{"formula": "Cd2Pt2SiGe", "sg": "No. 26", "xc": "OFR2", "density of states within about 0.4 eV of the Fermi level [states/eV per atom]": 0.326}
{"formula": "Zr3GeO8", "sg": "I-42m", "case": "Ir substituting for Ge, 1 in 4", "xc": "DFT (r2SCAN)", "net spin moment of the cell [μB]": 1, "largest spin moment on one atom [μB]": 0.530}
{"formula": "wurtzite InAs", "sg": "No. 186", "case": "Bi atom occupying an In lattice site, 1 out of 18", "xc": "hybrid DFT (HSE06)", "remark": "doubtful", "net spin moment of the cell [μB]": 0.000}
{"formula": "NaMn3O6", "sg": "C2/m", "case": "(100) surface, 9.4 Å film", "xc": "LDA+U", "remark": "doubtful: it includes the strain energy of another functional's geometry", "surface energy [J/m²]": 1.02}
{"formula": "Ti2Pt2Se7Te", "sg": "Pm", "case": "Mo substituting for Pt (next to 5 Se and 1 Te), 1 in 4", "xc": "rVV10", "substitution energy [eV]": 0.52}
{"formula": "Ca2HgBr6 (calcium mercury bromide)", "sg": "No. 12", "xc": "rVV10", "lowest optical phonon at the zone centre (negative if imaginary) [cm⁻¹]": 27.67}
{"formula": "chalcopyrite MgSiP2", "sg": "I-42d", "case": "Ir substituting for Mg, 1 in 10", "xc": "mBJ", "net spin moment of the cell [μB]": 1, "largest spin moment on one atom [μB]": 0.435}
{"formula": "Zr4CN3", "sg": "No. 164", "xc": "PET-OMat-S (machine-learned potential)", "volume [Å³ per atom]": 12.4}
{"formula": "intermetallic Mg4La2PtAg", "sg": "No. 38", "xc": "DFT (PBEsol)", "bulk modulus [GPa]": 57}
{"formula": "Pb3SnSe2Te2(010) surface", "sg": "No. 8", "case": "8.8 Å thin film", "xc": "hybrid DFT (HSE06)", "mean distance to the nearest neighbour [Å]": 2.872, "distance between the film's outermost nuclei [Å]": 6.981, "shortest distance between two atoms [Å]": 2.735}
{"formula": "NbMoSe4 (niobium molybdenum selenide)", "case": "neutral Mo monovacancy in a sheet, 36-atom supercell", "xc": "optB88-vdW", "work function [eV]": 5.53}
{"formula": "KIBr6", "sg": "No. 2", "case": "neutral O at an interstitial site, 24-atom supercell", "xc": "hybrid DFT (HSE06)", "calculated widest gap near the Fermi level [eV]": 2.775, "calculated gap between filled and empty levels [eV]": 2.775}